With r2SCAN on r2SCAN+rVV10 geometries, we obtain for a W atom (in F4W; bonded to 4 F, and to 2 N of the surface) of reacted WF6 (split into F4W (on N) and 2 × F (on Si)) on bare (101̄0)-oriented β-Si₃N₄ surface (coverage 0.76 per nm²) (remark: other products may be lower) a ground-state q_Bader(W) of 3.10 e. Calculations on a W atom (bonded to 2 Al at 2.56 to 2.61 Å and 10 W at 2.64 to 3.25 Å; in the electrode's outer plane) in a stack of amorphous Al2O3 between W(110) electrodes with r2SCAN (remark: one small model of the interface; the stack has a lower, rebuilt form) yield a q_Bader(W) in the ground state of -0.91 e. Calculations on a W atom (bonded to 2 O at 2.08 to 2.09 Å and 7 W at 2.66 to 3.47 Å; 2.8 Å from the defect's centre; in the electrode's outer plane that the polarization points towards) at F on O's site (2.4 Å into the orthorhombic Hf0.5Zr0.5O2 from the electrode's outer plane that the polarization points towards) in a stack of W(001)/o-Hf₀.₅Zr₀.₅O₂/W(001) capacitor with an excess of 6.0 O/nm² with r2SCAN (remark: one small model of the interface; the stack has a lower, rebuilt form) yield a q_Bader(W) in the ground state of 0.78 e. With r2SCAN on r2SCAN+rVV10 geometries, we obtain for a surface W atom (bonded to H and 10 W, and to C of the adsorbate; level with the adsorbate-free surface's top heavy atom; one of 2 alike) beside the adsorbed product of the step AlMe2(OiPr) → AlMe(OiPr)* + Me* on clean W(110) surface (coverage 0.88 per nm²) (remark: the product may have lower forms) a ground-state q_Bader(W) of 0.13 e and a final-state Bader charge of W, including the core-hole charge of -0.45 e.